Calculated properties

compound	space group	functional	remark	result
AuTi on a SiO2 substrate	-	r2SCAN with HSE06 band edges	a learned potential made the glass; doubtful	hole barrier 5.10 eV
tetragonal XeIF7(110)/bixbyite Lu2O3(100) heterostructure, lattice match 2	-	r2SCAN+rVV10 with HSE06 band edges	-	valence offset (film less substrate) -0.429 eV; conduction offset (film less substrate) -1.45 eV
I41/amd Sn(100) on Fm-3m La(111)	-	r2SCAN+rVV10	-	work of separation 2.22 J/m²; shortest distance across 3.06 Å; contact potential 0.704 eV
cubic YP(100) on top of face-centered cubic Au(100)	-	r2SCAN+rVV10	-	work of separation 1.73 J/m²; shortest distance across 2.49 Å; contact potential -1.07 eV
I4/mmm In(101) on Im-3m Cs(111)	-	r2SCAN+rVV10	-	work of separation 0.774 J/m²; shortest distance across 3.79 Å; contact potential 1.98 eV
MgIn2GeN4	I-42m	r2SCAN	-	calculated band gap 1.2 eV
orthorhombic BaNb2O6(021) on top of orthorhombic PdS2(001)	-	r2SCAN+rVV10	-	work of separation 0.351 J/m²; shortest distance across 2.62 Å; interface dipole -0.330 eV
hexagonal C(0001) on top of tetragonal BaTiO3(100), lattice match 2	-	r2SCAN+rVV10	this method failed a lab check: work of separation	work of separation 0.432 J/m²